Computed values

Task: estimate the r²SCAN+rVV10 result for an F atom (bonded to Ti of the surface) of reacted SiMe3F (split into C3H9Si (on Si and Ti) and F (on Ti)) on clean C54-TiSi<sub>2</sub>(001) (0.64 nm⁻² coverage) (remark: the thin slab distorts; the surface is metastable, as it has a lower form; other products may be lower).
Answer: F–Ti bond length to the surface 1.81 Å and Δz above the uppermost heavy atom of the adsorbate-free surface 1.9 Å